| Crystal | Case | Method | Remark | E_ads for reactive adsorption from the gas phase (negative if exothermic) [eV] |
|---|---|---|---|---|
| clean p(2×2) Ge(100) with tilted (buckled) surface dimers and adsorbed CH₂ | coverage 0.78 per nm², reacted: its C on 2 Ge, inserted into a surface bond, and in the surface 1 Ge-Ge bond opened | r2SCAN+rVV10 | this method missed its lab check; other products may be lower | -4.05 |
| SiH₂Cl₂ on clean CoSi₂(111) with a Si-Co-Si trilayer termination | coverage 0.91 per nm², reacted: split into SiH2Cl (on Co and Si) and Cl (on Co and Si), 1 Si-Cl bond opened | r2SCAN+rVV10 | not checked against measurements; other products may be lower | -1.48 |
| Mo(110) with adsorbed SnCl₄ and no other surface species or termination layer | coverage 0.89 per nm², reacted: split into Sn (on Mo) and 4 × Cl (on Mo), 4 Sn-Cl bonds opened | vdW-DF2 | the same calculation in r2SCAN+rVV10 missed its lab check | -6.94 |
| Me2AlCl on bare Co(0001) | coverage 1.19 per nm², reacted: split into AlCH3 (on Co), CH3 (on Co) and Cl (on Co), 1 Al-C and 1 Al-Cl bonds opened | r2SCAN+rVV10 | this method missed its lab check; counts from the monomer, though the vapour can be largely dimers; other products may be lower | -2.29 |
| SiMe2(NMe2)2 adsorbed on bare monoclinic HfO2(-111) | coverage 0.76 per nm², reacted: split into SiC4H12N (on Hf and O) and C2H6N (on Hf), 1 Si-N bond opened | rev-vdW-DF2//r2SCAN+rVV10 | not checked against measurements; other products may be lower | -2.27 |
| CH3COOH adsorbed on clean AlN(101̄0) | coverage 1.08 per nm², reacted: split into C2H3O2 (on Al) and H (on N), 1 O-H bond opened | ωB97M-V//r2SCAN+rVV10 | not checked against measurements; other products may be lower | -4.75 |
| SiH3 adsorbed on bare α-Al2O3(0001) | coverage 0.73 per nm², reacted: split into SiH2 (on O) and H (on Al), 1 Si-H bond opened | r2SCAN+rVV10 | not checked against measurements; other products may be lower | -1.60 |
| CH3COOH adsorbed on clean GaN(101̄0) | coverage 1.01 per nm², reacted: split into C2H3O2 (on Ga) and H (on N), 1 O-H bond opened | HSE06-D3//r2SCAN+rVV10 | not checked against measurements; other products may be lower | -3.67 |
| SiCl₄ on pristine rutile-type GeO₂(110) | coverage 0.93 per nm², reacted: split into SiCl3 (on O) and Cl (on Ge), 1 Si-Cl bond opened | r2SCAN+rVV10 | not checked against measurements; depends on the slab's thickness; other products may be lower | -1.95 |
| SiH₂I₂ adsorbed on dehydrated a-SiO₂ with strained, exposed Si sites and a free OH density of 1.4 nm⁻² | coverage 0.69 per nm², reacted: split into SiHI2 (on O) and H (on Si), 1 Si-H bond opened | HSE06-D3//r2SCAN+rVV10 | the same calculation in r2SCAN+rVV10 missed its lab check; one small patch, and a learned potential made the glass; the surface is metastable, as it has a lower form; other products may be lower | -3.21 |
| AlMeCl2 adsorbed on Si(100)-(2×1), with one Cl on each dimer atom | coverage 0.85 per nm², reacted: split into AlCl3 (with Cl from the surface, unbound) and CH3 (on Si), 1 Al-C bond opened | RPBE-D3//r2SCAN+rVV10 | not checked against measurements; counts from the monomer, though the vapour can be largely dimers; other products may be lower | -0.90 |
| XeF₂ on the hydroxylated (1̄11) facet of monoclinic-phase ZrO₂ bearing 4.5 bridging OH nm⁻² | coverage 0.75 per nm², reacted: split into Xe (unbound) and 2 × F (on Zr), 2 Xe-F bonds opened | rev-vdW-DF2//r2SCAN+rVV10 | not checked against measurements; other products may be lower | -2.83 |